According to DD-PBE0 on HSE06 geometries, Cl on C's site in 3C-SiC [F-43m] (3C polytype, charge +2, spin 1/2, about Td symmetry, nucleus: C with 4 Si at 1.87 to 1.89 Å, 3.57 Å from the atom with the most spin, mean of 6 alike) (remark: the cell is far too small for this state) has an isotropic HFCC for ¹³C of 18.2 MHz, a ¹³C anisotropic hyperfine parameter b (A∥ = a + 2b) of -0.04 MHz and a local spin population from Voronoi analysis of 0.003 electrons.
At the r2SCAN on HSE06 geometries level, the (Vac_{C} + O_{C}) complex in C [Fd-3m, No. 227] (charge -1, spin 3/2, about Cs symmetry, nucleus: C with 4 C at 1.54 to 1.56 Å, 4.71 Å from the atom with the most spin, mean of 2 alike) (remark: the ground state is unsure; in a test radical the isotropic part was over 25% off the all-electron value) shows an isotropic HFCC for ¹³C of 10.6 MHz and a ¹³C anisotropic hyperfine parameter b (A∥ = a + 2b) of 1.33 MHz.